{"compound": "Co2 Ge1 Mn1", "space_group": "P4/mmm", "method": "DFT-PBEsol", "remark": "doubtful", "density of states within about 0.4 eV of the Fermi energy [states/eV per atom]": 0.478}
{"compound": "Al4 Co2 Nb1 Ru3", "space_group": "P4mm", "system": "(110) face, 8.5 Å thin film", "method": "HISS", "density of states within about 0.2 eV of the Fermi energy [states/eV per atom]": 0.317}